Simulation summary

vdW-DF-cx gives As on the Ge site (site 2 of 3) in Nb2W2Ge3Si5 (space group Pmm2) (1/6 substitution) (remark: doubtful: it includes the strain energy of another functional's geometry) a substitution energy of -0.07 eV.
PET-OMAD-S (machine-learned potential) gives Bi on the Sb site in RbKNaSb (space group P-3m1) (1/8 substitution) a substitution energy of 0.14 eV.
DFT-r2SCAN gives N substituting for O in LiBi3O4At2 (space group C2) (1 in 12) a substitution energy of 4.19 eV.
DFT-r2SCAN predicts that Mg on the Al site in Cu2InAlO4 (space group Imm2) (1/4 substitution) has a substitution energy of 1.52 eV.
r²SCAN+D3(BJ) predicts that Se on the I site (site 2 of 4) in CdI3 (space group C2) (1/36 substitution) (remark: doubtful: it includes the strain energy of another functional's geometry) has a substitution energy of 1.57 eV.
r²SCAN+rVV10 predicts that F on the Cl site (site 4 of 4) in W2NCl8 (space group P-1) (1/24 substitution) has a substitution energy of -1.92 eV.
PET-OMat-S (machine-learned potential) gives Pd on the Ag site (site 3 of 3) in Ag3Cu3Al (space group R3m) (1/12 substitution) a substitution energy of -0.53 eV.
PET-OMAD-S (machine-learned potential) predicts that Lu on the Sn site in A15 Ta3Sn (1/8 substitution) has a substitution energy of 1.86 eV.
SG4 predicts that Br substituting for I (site 2 of 2) in K2ScTlI6 (space group R3) (1 in 24) has a substitution energy of -0.50 eV.
DFT-r2SCAN predicts that Si substituting for Ge in La4Ge3 (space group I-43d) (1 in 12) has a substitution energy of 0.49 eV.
DFT-HSE06 gives Hf on the Zr site in ZrTiIr (space group C2/m) (1/12 substitution) (remark: doubtful: it includes the strain energy of another functional's geometry) a substitution energy of 0.00 eV.
DFT-HSE06 predicts that Pd on the Pt site (9-fold site) in HfPt2NiSi4 (space group Pm) (1/8 substitution) has a substitution energy of 0.34 eV.
DFT-PBEsol gives Ni on the Cu site in stannite-type Cu2CdSnSe4 (1/8 substitution) (remark: doubtful) a substitution energy of 0.48 eV.
DFT-HSE06 predicts that Gd on the In site in 3R-CuInO2 (1/7 substitution) (remark: doubtful: it includes the strain energy of another functional's geometry) has a substitution energy of -4.44 eV.
optB88-vdW gives Sb substituting for Mo in MoP2 (space group Cmc21) (1 in 12) (remark: doubtful: it includes the strain energy of another functional's geometry) a substitution energy of 5.11 eV.
PET-MAD-S 1.6+D3(BJ) (machine-learned potential) predicts that Ga on the Hg site (site 2 of 2) in ordered Cd0.25Hg0.75Te (space group P-4m2) (1/12 substitution) has a substitution energy of -0.55 eV.
DFT-HSE06 predicts that Al on the Ga site in TaPd9Ga2 (space group P4/mmm) (1/8 substitution) (remark: doubtful: it includes the strain energy of another functional's geometry) has a substitution energy of -0.58 eV.
DFT-r2SCAN gives Pb on the Li site in LiAg3Br4 (space group I-42m) (1/4 substitution) a substitution energy of 3.62 eV.
DFT-PBEsol predicts that Bi substituting for Ge in BaSrGeSe4 (space group P21/m) (1 in 4) has a substitution energy of 1.73 eV.
DFT-r2SCAN gives Pt on the In site in corundum-type In2S3 (1/12 substitution) a substitution energy of 1.95 eV.
DFT-HSE06 gives Pb on the Ti site in TiPdTe4 (space group P-3m1) (1/4 substitution) (remark: doubtful: it includes the strain energy of another functional's geometry) a substitution energy of 2.10 eV.
MACE-MPA-0 (machine-learned potential) gives Bi on the Te site (site 3 of 3) in a sheet of ordered Sb2S0.5Te2.5 (1/10 substitution) (remark: doubtful: this method may have relaxed the cell to another structure than the given one) a substitution energy of 0.85 eV.
r²SCAN+SOC predicts that Br substituting for B in AlB2-type HfB2 (space group P6/mmm) (1 in 16) has a substitution energy of 9.97 eV.
SevenNet-l3i5 (machine-learned potential) predicts that Pb substituting for Si in CaAl2Si2 (space group P63/mmc) (1 in 12) has a substitution energy of 0.91 eV.
DFT-PBEsol predicts that C substituting for Ge in HfTi9Ge6 (space group P312) (1 in 12) has a substitution energy of 2.00 eV.
DFT-r2SCAN gives substitutional Mo in fcc Pt (1/27 substitution) (remark: doubtful) a substitution energy of -1.66 eV.
DFT-r2SCAN predicts that Ti on the Sc site (next to 12 Al, 3 La and 1 Sc) in LaSc3Al8 (space group Cm) (1/9 substitution) has a substitution energy of 0.89 eV.
DFT (LDA) predicts that Pb on the In site in InGa3P3Sb (space group Pm) (1/4 substitution) (remark: doubtful) has a substitution energy of 1.11 eV.
DFT-HSE06 predicts that In on the Ga site in BaAu2GaGe (space group Cmme) (1/6 substitution) has a substitution energy of 0.05 eV.
MACE-MPA-0 (machine-learned potential) gives In on the W site (site 2 of 2) in TaNbW2Se8 (space group P3m1) (1/8 substitution) (remark: doubtful: it includes the strain energy of another functional's geometry) a substitution energy of 2.68 eV.
PET-OMat-S (machine-learned potential) predicts that Hg on the Ga site (next to 3 As and 1 P) in Ga3Al3PAs5 (space group Pmm2) (1/6 substitution) has a substitution energy of 1.46 eV.
MACE-MPA-0 (machine-learned potential) gives Bi on the Sn site (next to 1 Ge and 3 Sn) in Sn5Ge7 (space group P3) (1/15 substitution) a substitution energy of 0.41 eV.